| formula | space group | method | result |
|---|---|---|---|
| Fe4Te3SeS4 | Cm | DFT (r2SCAN) | theoretical density 6.554 g/cc; average nearest-neighbor distance ⟨d_NN⟩ 2.328 Å; lattice parameter a 9.954 Å; b lattice parameter 7.154 Å; lattice parameter c 7.223 Å; conventional-cell β 126.7 deg |
| LaY5SbAs5 | P1, triclinic | DFT (r2SCAN) | theoretical density 5.661 g/cc; average nearest-neighbor distance ⟨d_NN⟩ 2.921 Å; lattice parameter a 7.291 Å; b lattice parameter 7.293 Å; lattice parameter c 7.295 Å; mean interatomic distance between antimony and its 6 nearest neighbouring atoms 3.061 Å |
| Hf4NbVGe4 | P4/m, tetragonal | DFT (r2SCAN) | theoretical density 10.83 g/cc; average nearest-neighbor distance ⟨d_NN⟩ 2.617 Å; lattice parameter a 6.825 Å; lattice parameter c 3.780 Å; mean interatomic distance between niobium and its 4 nearest neighbouring atoms 2.708 Å; mean interatomic distance between vanadium and its 4 nearest neighbouring atoms 2.633 Å |
| Sn6GaBi | P4/mmm, tetragonal | DFT (PBEsol) | theoretical density 7.900 g/cc; average nearest-neighbor distance ⟨d_NN⟩ 3.234 Å; lattice parameter a 4.875 Å; lattice parameter c 8.765 Å; mean interatomic distance between tin and its 12 nearest neighbouring atoms 3.335 Å |
| WSiO4 | I-4m2 | DFT (PBEsol) | theoretical density 7.125 g/cc; average nearest-neighbor distance ⟨d_NN⟩ 1.816 Å; mean interatomic distance between tungsten and its 6 nearest neighbouring atoms 1.995 Å; mean interatomic distance between silicon and its 6 nearest neighbouring atoms 1.818 Å |
| In2Al2Se3S | Cm, monoclinic | DFT (r2SCAN) | theoretical density 4.023 g/cc; average nearest-neighbor distance ⟨d_NN⟩ 2.446 Å; lattice parameter a 11.02 Å; b lattice parameter 5.922 Å; lattice parameter c 7.009 Å; conventional-cell β 93.94 deg |
| Nb9TeSe5 | Fmm2, orthorhombic | r2SCAN+D3(BJ) | theoretical density 7.592 g/cc; average nearest-neighbor distance ⟨d_NN⟩ 2.701 Å; lattice parameter a 4.812 Å; b lattice parameter 14.47 Å; lattice parameter c 17.07 Å; mean interatomic distance between tellurium and its 5 nearest neighbouring atoms 2.880 Å |
| Mg8SbAs3N2 | Amm2, orthorhombic | DFT (r2SCAN) | theoretical density 3.880 g/cc; average nearest-neighbor distance ⟨d_NN⟩ 2.295 Å; lattice parameter a 5.917 Å; b lattice parameter 5.911 Å; lattice parameter c 13.93 Å; mean interatomic distance between antimony and its 9 nearest neighbouring atoms 2.967 Å |
| TaNbWVS8 | Pmm2, orthorhombic | r2SCAN+D3(BJ) | theoretical density 5.656 g/cc; average nearest-neighbor distance ⟨d_NN⟩ 2.410 Å; lattice parameter a 3.263 Å; b lattice parameter 12.20 Å; lattice parameter c 5.644 Å; mean interatomic distance between tantalum and its 6 nearest neighbouring atoms 2.442 Å |
| Mg5BeS3Te3 | Cm, monoclinic | DFT (r2SCAN) | theoretical density 3.273 g/cc; average nearest-neighbor distance ⟨d_NN⟩ 2.434 Å; lattice parameter a 15.78 Å; b lattice parameter 4.220 Å; lattice parameter c 9.589 Å; conventional-cell β 104.4 deg |
| Ba10AsP5 | Amm2, orthorhombic | DFT (r2SCAN) | theoretical density 4.598 g/cc; average nearest-neighbor distance ⟨d_NN⟩ 3.269 Å; lattice parameter a 7.703 Å; b lattice parameter 16.16 Å; lattice parameter c 9.303 Å; mean interatomic distance between arsenic and its 7 nearest neighbouring atoms 3.385 Å |
| Al4Sb3P | P-43m | DFT (r2SCAN) | theoretical density 3.880 g/cc; average nearest-neighbor distance ⟨d_NN⟩ 2.524 Å; lattice parameter a 5.998 Å; mean interatomic distance between phosphorus and its 4 nearest neighbouring atoms 2.447 Å; mean interatomic distance between antimony and its 4 nearest neighbouring atoms 2.651 Å |
| HfZrTiN2 | Cm, monoclinic | DFT (r2SCAN) | theoretical density 8.671 g/cc; average nearest-neighbor distance ⟨d_NN⟩ 2.114 Å; lattice parameter a 10.10 Å; b lattice parameter 4.642 Å; lattice parameter c 6.183 Å; conventional-cell β 114.0 deg |
| LiAuHg4In2S8 | Pm | hybrid DFT (HSE06) | theoretical density 6.187 g/cc; average nearest-neighbor distance ⟨d_NN⟩ 2.456 Å; lattice parameter a 6.735 Å; b lattice parameter 8.362 Å; lattice parameter c 7.112 Å; conventional-cell β 90.24 deg |
| LuScAg4O8 | I-4, tetragonal | DFT (r2SCAN) | theoretical density 7.774 g/cc; average nearest-neighbor distance ⟨d_NN⟩ 2.093 Å; lattice parameter a 5.802 Å; lattice parameter c 9.892 Å; mean interatomic distance between scandium and its 8 nearest neighbouring atoms 2.280 Å; mean interatomic distance between lutetium and its 8 nearest neighbouring atoms 2.349 Å |
| Ti12HfIn3 | Imm2 | DFT (r2SCAN) | theoretical density 6.255 g/cc; average nearest-neighbor distance ⟨d_NN⟩ 2.913 Å; lattice parameter a 5.957 Å; b lattice parameter 9.553 Å; lattice parameter c 10.24 Å; mean interatomic distance between indium and its 12 nearest neighbouring atoms 2.962 Å |
| Ba2Ag2Zn4GaPb | C2, monoclinic | DFT (r2SCAN) | theoretical density 7.127 g/cc; average nearest-neighbor distance ⟨d_NN⟩ 2.812 Å; lattice parameter a 6.721 Å; b lattice parameter 10.54 Å; lattice parameter c 6.770 Å; conventional-cell β 90.56 deg |
| Co2FeGe | Pm-3m, cubic | DFT (r2SCAN) | theoretical density 8.727 g/cc; average nearest-neighbor distance ⟨d_NN⟩ 2.463 Å; lattice parameter a 5.723 Å; mean interatomic distance between germanium and its 8 nearest neighbouring atoms 2.494 Å |
| Ta4SeS7 | Pm, monoclinic | r2SCAN+D3(BJ) | theoretical density 7.234 g/cc; average nearest-neighbor distance ⟨d_NN⟩ 2.470 Å; lattice parameter a 5.823 Å; b lattice parameter 3.361 Å; lattice parameter c 12.20 Å; conventional-cell β 99.08 deg |
| Ca3Cu3Ga6SnSi2 | C2 | DFT (r2SCAN) | theoretical density 5.372 g/cc; average nearest-neighbor distance ⟨d_NN⟩ 2.594 Å; lattice parameter a 5.892 Å; b lattice parameter 10.70 Å; lattice parameter c 9.294 Å; conventional-cell β 107.5 deg |
| CaCuPd3Zn2 | Fmm2, orthorhombic | DFT (r2SCAN) | theoretical density 8.216 g/cc; average nearest-neighbor distance ⟨d_NN⟩ 2.593 Å; lattice parameter a 5.144 Å; b lattice parameter 9.270 Å; lattice parameter c 9.387 Å; mean interatomic distance between copper and its 11 nearest neighbouring atoms 2.771 Å |
| KNaBeGeCl6 | R3, rhombohedral | DFT (PBEsol) | theoretical density 2.183 g/cc; average nearest-neighbor distance ⟨d_NN⟩ 2.309 Å; lattice parameter a 6.776 Å; mean interatomic distance between potassium and its 6 nearest neighbouring atoms 3.129 Å; mean interatomic distance between sodium and its 6 nearest neighbouring atoms 2.847 Å |
| Ba3AsPO2Se6 | P3m1 | DFT (r2SCAN) | theoretical density 4.558 g/cc; average nearest-neighbor distance ⟨d_NN⟩ 2.181 Å; lattice parameter a 7.317 Å; lattice parameter c 8.043 Å; avg. NN distance (P) 1.515 Å; avg. NN distance (As) 1.686 Å |
| Cu3SnO4 | I4mm, tetragonal | r2SCAN+D3(BJ) | theoretical density 5.501 g/cc; average nearest-neighbor distance ⟨d_NN⟩ 1.978 Å; lattice parameter a 5.463 Å; lattice parameter c 7.551 Å; mean interatomic distance between tin and its 4 nearest neighbouring atoms 2.175 Å; mean interatomic distance between copper and its 4 nearest neighbouring atoms 1.952 Å |